First-principles data

amorphous InGaZnO4 of low density (5.53 g/cm³), O atom (bonded to 1 In, 1 Ga and 1 Zn at 1.85 to 2.04 Å), defect-free, quenched sample 5 by HSE06 on r²SCAN geometries (remark: such values missed their lab check; a learned potential made the glass; the sign means little, as η is near 1) -> ¹⁷O quadrupole coupling constant (C_Q) 4.71 MHz